Calculated properties

compound, system, functional, remark, result
sulfur replacing silicon at the sevenfold interface between CoSi2(001) and Si(001), 1.69×10¹⁴ per cm², DFT-r2SCAN, another sort of site lies lower; the contact is strongly strained; a lone dopant may differ; an idealized interface; this method failed its lab check, "energy relative to the main interface site (in place of Si, in the interior of Si) 1.12 eV; energy relative to the main interface site (in place of Si, in the seventh atomic layer of Si) 1.02 eV; energy relative to the main interface site (in place of Si, in the third atomic layer of Si) 0.30 eV; energy relative to the main interface site (in place of Si, in the first atomic layer of Si) 0.00 eV; energy relative to the main interface site (as an interstitial, in the interface) -0.29 eV; energy relative to the main interface site (in place of Co, in the first atomic layer of CoSi2) -0.04 eV"
In substituting for Si at the Ti5Si3(10-11)/Si(001) interface, 1.69×10¹⁴ per cm², DFT-r2SCAN, another sort of site lies lower; the contact is strongly strained; an idealized interface; this method failed its lab check, "energy relative to the main interface site (in place of Si, in the interior of Ti5Si3) 2.37 eV"
"interfacial antimony impurity on silicon lattice sites, TiN(001) on Si(001)", 1.35×10¹⁴ per cm², DFT-HSE06, a nearly equal site gives another shift; a lone dopant may differ; an idealized interface; the same calculation in r2SCAN failed its lab check, "energy relative to the main interface site (in place of Si, in the interior of Si) 1.31 eV; energy relative to the main interface site (in place of Si, in the third atomic layer of Si) 0.57 eV; energy relative to the main interface site (in place of Si, in the first atomic layer of Si) 0.00 eV"
Ge/Si0.25Ge0.75(001) heterojunction with an interfacial Ge or Si atom replaced by Bi, 1.59×10¹⁴ per cm², DFT-HSE06, the alloy is an ordered stand-in, "energy relative to the main interface site (in place of Ge, in the interior of Si0.25Ge0.75) 0.00 eV; energy relative to the main interface site (in place of Ge, in the third atomic layer of Si0.25Ge0.75) 0.00 eV; energy relative to the main interface site (in place of Ge, in the first atomic layer of Ge) 0.00 eV; energy relative to the main interface site (in place of Ge, in the interior of Ge) 0.01 eV"
P in place of Si at the interface of PtSi(110) on Si(111), 1.3×10¹⁴ per cm², DFT-r2SCAN, an idealized interface; this method failed its lab check, "energy relative to the main interface site (in place of Si, in the interior of Si) 0.53 eV; energy relative to the main interface site (in place of Si, in the sixth atomic layer of Si) 0.46 eV; energy relative to the main interface site (in place of Si, in the third atomic layer of Si) 0.28 eV; energy relative to the main interface site (in place of Si, in the second atomic layer of Si) 0.07 eV; energy relative to the main interface site (in place of Si, in the first atomic layer of Si) 0.00 eV; energy relative to the main interface site (as an interstitial, in the interface) -0.04 eV"
F as an interstitial at the interface of NiGe(001) on Ge(001), 1.03×10¹⁴ per cm², DFT-HSE06, another sort of site lies lower; the contact is strongly strained; an idealized interface; the same calculation in r2SCAN failed its lab check, "energy relative to the main interface site (as an interstitial, in the interior of Ge) 1.81 eV; energy relative to the main interface site (as an interstitial, in the interface) 0.00 eV; energy relative to the main interface site (as an interstitial, in the interior of NiGe) 3.03 eV"
In0.5Al0.5P on (001) In0.5Ga0.5P with O substitution for P at the interface, 1.55×10¹⁴ per cm², DFT-r2SCAN, -, "energy relative to the main interface site (in place of P, in the interior of In0.5Ga0.5P) 0.89 eV; energy relative to the main interface site (in place of P, in the seventh atomic layer of In0.5Ga0.5P) 0.91 eV; energy relative to the main interface site (in place of P, in the third atomic layer of In0.5Ga0.5P) 0.91 eV; energy relative to the main interface site (in place of P, in the first atomic layer of In0.5Ga0.5P) 0.40 eV; energy relative to the main interface site (in place of P, in the second atomic layer of In0.5Al0.5P) 0.00 eV; energy relative to the main interface site (in place of P, in the interior of In0.5Al0.5P) 0.01 eV"
indium substituting for silicon at the Ag(111)/Si(111) interface, 1.95×10¹⁴ per cm², DFT-r2SCAN, another sort of site lies lower; a lone dopant may differ; an idealized interface; this method failed its lab check, "energy relative to the main interface site (in place of Si, in the interior of Si) 0.61 eV; energy relative to the main interface site (in place of Si, in the sixth atomic layer of Si) 0.58 eV; energy relative to the main interface site (in place of Si, in the third atomic layer of Si) 0.41 eV; energy relative to the main interface site (in place of Si, in the second atomic layer of Si) 0.20 eV; energy relative to the main interface site (in place of Si, in the first atomic layer of Si) 0.00 eV; energy relative to the main interface site (in place of Ag, in the first atomic layer of Ag) -1.16 eV"
As substituting for Si at the MoSi2(001)/Si(110) interface, 1.59×10¹⁴ per cm², DFT-HSE06, a nearly equal site gives another shift; the contact is strongly strained; an idealized interface; the same calculation in r2SCAN failed its lab check, "energy relative to the main interface site (in place of Si, in the interior of Si) 0.82 eV; energy relative to the main interface site (in place of Si, in the second atomic layer of Si) 0.00 eV; energy relative to the main interface site (in place of Si, in the first atomic layer of Si) 0.03 eV; energy relative to the main interface site (in place of Si, in the interior of MoSi2) 0.93 eV"
thallium substituted for germanium or silicon at the interface of Si0.75Ge0.25 grown on Si(110), 1.19×10¹⁴ per cm², DFT-HSE06, the alloy is an ordered stand-in, "energy relative to the main interface site (in place of Si, in the interior of Si) 0.12 eV; energy relative to the main interface site (in place of Si, in the first atomic layer of Si0.75Ge0.25) 0.00 eV; energy relative to the main interface site (in place of Si, in the second atomic layer of Si0.75Ge0.25) 0.00 eV; energy relative to the main interface site (in place of Si, in the interior of Si0.75Ge0.25) -0.03 eV"
substitutional W on the Ni site at the NiGe(101)/Ge(111) interface, 1.79×10¹⁴ per cm², DFT-HSE06, an idealized interface; the same calculation in r2SCAN failed its lab check, "energy relative to the main interface site (in place of Ni, in the second atomic layer of NiGe) 0.00 eV; energy relative to the main interface site (in place of Ni, in the interior of NiGe) 0.56 eV"
Si-on-Si0.75Ge0.25(001) heterojunction with Sb incorporated on an interfacial Ge or Si lattice site, 1.66×10¹⁴ per cm², DFT-r2SCAN, the alloy is an ordered stand-in, "energy relative to the main interface site (in place of Si, in the interior of Si0.75Ge0.25) 0.04 eV; energy relative to the main interface site (in place of Ge, in the interior of Si0.75Ge0.25) 0.00 eV; energy relative to the main interface site (in place of Si, in the sixth atomic layer of Si0.75Ge0.25) 0.04 eV; energy relative to the main interface site (in place of Si, in the third atomic layer of Si0.75Ge0.25) 0.05 eV; energy relative to the main interface site (in place of Ge, in the third atomic layer of Si0.75Ge0.25) 0.00 eV; energy relative to the main interface site (in place of Ge, in the second atomic layer of Si0.75Ge0.25) 0.00 eV"
"interfacial germanium impurity on silicon lattice sites, CoSi2(110) on Si(110)", 1.59×10¹⁴ per cm², DFT-r2SCAN, the contact is strongly strained; an idealized interface; this method failed its lab check, "energy relative to the main interface site (in place of Si, in the interior of Si) 0.01 eV; energy relative to the main interface site (in place of Si, in the fifth atomic layer of Si) 0.01 eV; energy relative to the main interface site (in place of Si, in the third atomic layer of Si) 0.00 eV; energy relative to the main interface site (in place of Si, in the second atomic layer of Si) 0.00 eV; energy relative to the main interface site (in place of Si, in the first atomic layer of Si) 0.02 eV; energy relative to the main interface site (in place of Si, in the interior of CoSi2) 0.67 eV"
H_i at the TiN(111)/4H-SiC(0001) interface, 3.05×10¹⁴ per cm², DFT-HSE06, the contact is strongly strained; an idealized interface; the same calculation in r2SCAN failed its lab check on Si and Ge, "energy relative to the main interface site (as an interstitial, in the interior of 4H-SiC) 2.03 eV; energy relative to the main interface site (as an interstitial, in the interface) 0.00 eV; energy relative to the main interface site (as an interstitial, in the interior of TiN) 1.04 eV"
"SiO2/Si(001) interface with Ga substituted for Si, modeled with a dimer", 1.69×10¹⁴ per cm², DFT-r2SCAN, a nearly equal site gives another shift; energies inside the insulator are largely the cost of charging the slab; an idealized interface; this method failed its lab check, "energy relative to the main interface site (as an interstitial, in the interior of SiO2) 1.85 eV"
interstitial Li at the Ge/Si(110) interface, 1.59×10¹⁴ per cm², DFT-r2SCAN, -, "energy relative to the main interface site (as an interstitial, in the interior of Si) 0.06 eV; energy relative to the main interface site (as an interstitial, in the interface) 0.00 eV; energy relative to the main interface site (as an interstitial, in the interior of Ge) -0.01 eV"
Ga in place of Ge or Si at the interface of Si0.5Ge0.5 on Si(001), 1.69×10¹⁴ per cm², DFT-r2SCAN, the alloy is an ordered stand-in, "energy relative to the main interface site (in place of Si, in the interior of Si) 0.28 eV; energy relative to the main interface site (in place of Si, in the sixth atomic layer of Si) 0.27 eV; energy relative to the main interface site (in place of Si, in the third atomic layer of Si) 0.21 eV; energy relative to the main interface site (in place of Si, in the first atomic layer of Si) 0.11 eV; energy relative to the main interface site (in place of Si, in the first atomic layer of Si0.5Ge0.5) 0.08 eV; energy relative to the main interface site (in place of Ge, in the second atomic layer of Si0.5Ge0.5) 0.05 eV"
Te_Ge or Te_Si substitutional defect at the PtSi(110)/Si0.5Ge0.5(111) interface, 1.25×10¹⁴ per cm², DFT-r2SCAN, a nearly equal site gives another shift; a lone dopant may differ; an idealized interface; this method failed its lab check, "energy relative to the main interface site (in place of Si, in the second atomic layer of PtSi) 0.01 eV; energy relative to the main interface site (in place of Si, in the interior of PtSi) 2.45 eV"
substitutional Si on the Ga site at the Pt(001)/GaAs(001) interface, 1.56×10¹⁴ per cm², DFT-HSE06, a lone dopant may differ; an idealized interface; the same calculation in r2SCAN failed its lab check on Si and Ge, "energy relative to the main interface site (in place of Ga, in the interior of GaAs) 1.93 eV; energy relative to the main interface site (in place of Ga, in the third atomic layer of GaAs) 0.84 eV; energy relative to the main interface site (in place of Ga, in the first atomic layer of GaAs) 0.00 eV"
"interfacial germanium impurity on silicon lattice sites, NiSi2(001) on Si(001)", 1.69×10¹⁴ per cm², DFT-HSE06, an idealized interface; the same calculation in r2SCAN failed its lab check, "energy relative to the main interface site (in place of Si, in the interior of Si) 0.00 eV; energy relative to the main interface site (in place of Si, in the third atomic layer of Si) 0.00 eV; energy relative to the main interface site (in place of Si, in the interior of NiSi2) 0.48 eV"
Pt impurity at the Ti site of the TiN(001)/Si(001) heterointerface, 1.35×10¹⁴ per cm², DFT-HSE06, the contact is strongly strained; an idealized interface; the same calculation in r2SCAN failed its lab check, "energy relative to the main interface site (in place of Ti, in the interface) 0.15 eV; energy relative to the main interface site (in place of Ti, in the first atomic layer of TiN) 0.00 eV; energy relative to the main interface site (in place of Ti, in the interior of TiN) 4.35 eV"
"As in place of Si at the interface of CoSi2(001) on Si(001), sevenfold", 1.69×10¹⁴ per cm², DFT-HSE06, the contact is strongly strained; an idealized interface; the same calculation in r2SCAN failed its lab check, "energy relative to the main interface site (in place of Si, in the interior of Si) 0.68 eV; energy relative to the main interface site (in place of Si, in the third atomic layer of Si) 0.00 eV; energy relative to the main interface site (in place of Si, in the interior of CoSi2) 0.66 eV"
Si-on-Si0.75Ge0.25(001) heterojunction with Al incorporated on an interfacial Ge or Si lattice site, 1.66×10¹⁴ per cm², DFT-r2SCAN, the alloy is an ordered stand-in, "energy relative to the main interface site (in place of Si, in the first atomic layer of Si0.75Ge0.25) 0.04 eV; energy relative to the main interface site (in place of Si, in the interior of Si) 0.17 eV"
Pt in place of Ti at the interface of C54-TiSi2(010) on Si(001), 1.35×10¹⁴ per cm², DFT-HSE06, another sort of site lies lower; the contact is strongly strained; an idealized interface; the same calculation in r2SCAN failed its lab check, "energy relative to the main interface site (in place of Si, in the first atomic layer of Si) -1.44 eV; energy relative to the main interface site (in place of Ti, in the second atomic layer of C54-TiSi2) 0.00 eV; energy relative to the main interface site (in place of Ti, in the interior of C54-TiSi2) 1.06 eV"